DFT results

According to DFT-r2SCAN, GaZn2CaSi in I-4m2 (on the lattice of CaZn2AlSi) has a ⟨dNN⟩ of 2.624 Å and an average distance from the Ga site to its 8 nearest neighbors of 2.698 Å.